| compound | symmetry | method | E_f [eV/atom] |
|---|---|---|---|
| tetragonal CsCaBr3 | P4/mbm, no. 127 | PBEsol | -2.13 |